Computed values

We ran GW (G₀W₀@PBE) on ZrSnS2Se2 (P3m1) (+2% uniaxial strain along [1-100]) and found that its calculated band gap is 1.06 eV.

In experiments on HfSiO4 (amorphous), the band gap is 6.0 eV. When HfSiO4 (I-4m2, #119) is calculated with GW (G₀W₀@PBEsol), the calculated band gap is 6.23 eV.